formula & space group & case & functional & energy of adsorption Ead of chlorine at the BEEF-vdW level [eV] & OH adsorption energy (BEEF-vdW) [eV] & difference in adsorption energies (Cl minus OH) at the BEEF-vdW level [eV] \\
\hline
GeTi2 & I4/mmm & (001)-oriented surface, slab: large & BEEF-vdW, on RPBE's structures & -2.01 & -1.46 & -0.55 \\